DFT results

Within HSE06 on r²SCAN geometries, InSb (F-43m) at a substitutional Se doping level of 9.0×10²⁰ cm⁻³ (Sb-site dopant fraction x = 6.25%) (periodic impurity array (q = 0), undoped r2SCAN+rVV10 latt. params., w/o SOC) (remark: this method missed its lab check; the Fermi level is uncertain; the sampled k-points may miss some valleys) is found to have a Fermi level position above the VBM of 1.314 eV and an upward shift of the absorption onset energy of 1.097 eV. Within HSE06 on r²SCAN geometries, GaP (F-43m) with Te on 6.25% of the P sites (1.5×10²¹ cm⁻³) (periodic array of neutral dopants, at the undoped r2SCAN lattice, no spin-orbit coupling) (remark: this method missed its lab check; the sampled k-points may miss some valleys) is found to have a Fermi level position above the VBM of 2.528 eV, an electron optical mass of 0.399 m_e and a ħω_p of 2.31 eV. InAlP2 (P-4m2) with 1.56% of the P sites occupied by Se (3.4×10²⁰ cm⁻³) (ordered alloy, periodic dopants in charge state q = 0, undoped lattice parameters from r2SCAN, w/o SOC) was studied in TASK on r²SCAN geometries (remark: the same calculation in HSE06 missed its lab check; the sampled k-points may miss some valleys), where its Fermi level position above the VBM equals 2.588 eV, its electron optical mass equals 0.502 m_e and its ħω_p equals 0.967 eV. Within HSE06 on r²SCAN geometries, AlSb (F-43m) at a substitutional Te doping level of 5.4×10²⁰ cm⁻³ (Sb-site dopant fraction x = 3.12%) (periodic impurity array (q = 0), undoped r2SCAN+rVV10 latt. params., w/o SOC) (remark: this method missed its lab check; the sampled k-points may miss some valleys) is found to have a Fermi level position above the VBM of 1.920 eV, an electron optical mass of 0.408 m_e and a ħω_p of 1.34 eV.